Computed values

According to PET-OMAD-S (machine-learned potential), ordered Ta$_{0.75}$Nb$_{0.25}$C [Pm$\bar{3}$m] has a cell volume per atom of 11.0 Å3/atom.